We ran HISS on CdLa₂MnO₆ [R3, rhombohedral] (R3 site ordering, fraction of unlike pairs = 71%) (remark: doubtful: it includes the strain energy of another functional's geometry) and found that its total energy with respect to the R-3-ordered phase is 159.1 meV atom⁻¹.
When MoSbF₆ [P-3, trigonal] is calculated with LDA (remark: not the ground state; doubtful: it includes the strain energy of another functional's geometry), the total energy with respect to the R-3-ordered phase is 20.19 meV atom⁻¹.
When CdHfF₆ [P-3, trigonal] is calculated with PBEsol, the total energy with respect to the R-3-ordered phase is 140.5 meV atom⁻¹ and the hole effective mass m_h* harmonically averaged over directions is 3.184 m_e.
When MgTiCl₆ [P-3, trigonal] is calculated with mBEEF (remark: doubtful: it includes the strain energy of another functional's geometry), the total energy with respect to the R-3-ordered phase is -30.20 meV atom⁻¹.
When CdHfO3 [R3] (R3 order with 88% unlike pairs) is calculated with HSE06, the total energy with respect to the R-3-ordered phase is 32.46 meV atom⁻¹.
When CuSbF6 [P3m1] is calculated with SevenNet-0 (machine-learned potential), the total energy with respect to the R-3-ordered phase is 27.53 meV atom⁻¹.
When ZnIrBr6 [P-3] is calculated with PBEsol (remark: doubtful: the cells may differ in a second way, such as a distortion that only some of them made, so their differences needn't come from the stated change), the total energy with respect to the R-3-ordered phase is -14.55 meV atom⁻¹.
We ran PBEsol on GeIrF₆ [P-3, trigonal] (remark: doubtful: the cells may differ in a second way, such as a distortion that only some of them made, so their differences needn't come from the stated change) and found that its total energy with respect to the R-3-ordered phase is -67.67 meV atom⁻¹.
When Hf₆NO [P-3, trigonal] is calculated with OFR2 (remark: doubtful: it includes the strain energy of another functional's geometry), the total energy with respect to the R-3-ordered phase is 3.906 meV atom⁻¹.
We ran LDA on WTeO₆ [P3, trigonal] (remark: doubtful: it includes the strain energy of another functional's geometry) and found that its total energy with respect to the R-3-ordered phase is -4.581 meV atom⁻¹.
When AuAgF6 [P-3] is calculated with optB88-vdW (remark: doubtful: it includes the strain energy of another functional's geometry), the total energy with respect to the R-3-ordered phase is 80.53 meV atom⁻¹.
We ran WC on CuMoF6 [P-3] (remark: doubtful: it includes the strain energy of another functional's geometry) and found that its total energy with respect to the R-3-ordered phase is 228.5 meV atom⁻¹.
When CdIn₂SiO₆ [R3, rhombohedral] (R3 site ordering, fraction of unlike pairs = 65%) is calculated with RPA@r2SCAN, the total energy with respect to the R-3-ordered phase is -28.60 meV atom⁻¹.
When CaBiF₆ [P-3, trigonal] is calculated with WC (remark: doubtful: it includes the strain energy of another functional's geometry), the total energy with respect to the R-3-ordered phase is 106.1 meV atom⁻¹.